hydroxylated (0001) surface of α-Al2O3 with a bridging OH density of 15.3 nm⁻², Cl atom (in Cl2OV; bonded to V; accepting an H bond from O; Cl-V 2.29 Å) of the adsorbed product of the step O-H* + VOCl3 → O-VOCl2* + HCl, surface coverage 0.73 nm⁻²
functional: r2SCAN+rVV10
remark: the product may have lower forms
hydrogen-bond length from H to its acceptor (accepted from O): 2.38 Å
height above the adsorbate-free surface's top heavy atom: 2.6 Å